{"formula": "methylated amorphous SiO2 with 2.8 × 10¹⁴ Si-CH3/cm² and 1.4 × 10¹⁴ OH/cm² (SiOCH model)", "case": "reaction [C6H14Si]H* + RuO4 → [C6H14Si]ORuO2(OH)* at a full inhibitor layer of butyl(dimethylamino)dimethylsilane (bound by SiMe2(nBu)(NMe2) + H* → SiC6H15* + C2H7N; 0.7 per nm²), 1.45 nm² supercell", "xc": "r2SCAN+rVV10", "remark": "one patch of a glass that a learned potential made; the slab may have a lower form", "qB(reacting C, TS) from Bader charge analysis [e]": -0.08, "qB(reacting H, TS) from Bader charge analysis [e]": 0.39}
{"formula": "Ru(0001) with O adatoms occupying one in four hcp hollows in a (2×2) array", "case": "reaction Ru(dmbd)(CO)3 → Ru(dmbd)(CO)2* + CO* (dissociative adsorption; dmbd = 2,3-dimethylbutadiene), 1.01 nm² surface cell", "xc": "r2SCAN+rVV10", "net charge of the reacting C atom from Bader analysis of the transition state [e]": 0.74}
{"formula": "bare W(110)", "case": "reaction Mo(cht)(CO)3 → C10H7MoO3* + H* (by C-H scission; Mo(cht)(CO)3 = tricarbonyl(cycloheptatriene)molybdenum) at a full inhibitor layer of acetic acid (bound by AcOH → C2H3O2* + ½ H2; 7.4 per nm²), less one molecule per cell,, 1.48 nm² cell", "xc": "r2SCAN+rVV10", "qB(reacting C, TS) from Bader charge analysis [e]": -0.07, "qB(reacting H, TS) from Bader charge analysis [e]": -0.15}
{"formula": "otherwise H-terminated 4H-SiC(11-20)", "case": "reaction SiH3* → SiH2* + H* (decomposition of an adsorbed fragment; the group's H moves to a surface C atom that is bonded to its site) at two bonded surface atoms (Si-SiH3 and bare C), 1.07 nm² surface cell", "xc": "r2SCAN+rVV10", "net charge of the reacting C atom from Bader analysis of the transition state [e]": -2.29, "net charge of the reacting Si atom from Bader analysis of the transition state [e]": 1.53, "net charge of the reacting H atom from Bader analysis of the transition state [e]": -0.28}
{"formula": "bare Mo(110)", "case": "reaction Mo(CO)6 → Mo(CO)5* + CO* at a full inhibitor layer of hexafluoroacetylacetone (enol) (bound by Hhfac → C5HO2F6* + ½ H2; 2.6 per nm²), less one molecule per cell,, 1.54 nm² cell", "xc": "r2SCAN+rVV10", "qB(reacting C, TS) from Bader charge analysis [e]": 0.21}